Simulation summary

According to SevenNet-0 (machine-learned potential), Ta2Co2AlSb (#122) (remark: without LO-TO splitting) has a highest zone-center phonon of 262 cm⁻¹. According to MACE-MPA-0 (machine-learned potential), HfNiSi2 (#63) (remark: without LO-TO splitting) has a highest zone-center phonon of 486 cm⁻¹. According to SevenNet-0 (machine-learned potential), MgPt5Al4 (#123) (remark: without LO-TO splitting) has a highest zone-center phonon of 343 cm⁻¹. According to DFT (PBEsol), L12 AgCu3 (#221) (remark: without LO-TO splitting) has a highest zone-center phonon of 233 cm⁻¹. According to DFT (PBEsol), HfAlN (#129) (remark: without LO-TO splitting) has a highest zone-center phonon of 529 cm⁻¹. At the Stillinger-Weber (force field) level, Zn3Hg3S4Te2 (#156) (remark: without LO-TO splitting) shows a highest zone-center phonon of 442 cm⁻¹. At the MACE-MPA-0 (machine-learned potential) level, Mn2RuIn (#216) (remark: without LO-TO splitting) shows a highest zone-center phonon of 205 cm⁻¹. According to PET-OMat-S (machine-learned potential), Bi2Sb2Se3Te3 (#44) (remark: without LO-TO splitting) has a highest zone-center phonon of 149 cm⁻¹. According to DFT (PBEsol), RuCu4Ag4 (#139) (remark: without LO-TO splitting) has a highest zone-center phonon of 219 cm⁻¹. At the PET-MAD-S 1.6 (machine-learned potential) level, Al3B2Sb3As2 (#160) (remark: without LO-TO splitting) shows a highest zone-center phonon of 605 cm⁻¹. At the vdW-DF-C09 level, CTe2 (#64) (remark: without LO-TO splitting) shows a highest zone-center phonon of 1014 cm⁻¹. According to hybrid DFT (HSE06), Ti3Mo4 (I4/mmm) (remark: without LO-TO splitting) has a highest zone-center phonon of 274 cm⁻¹.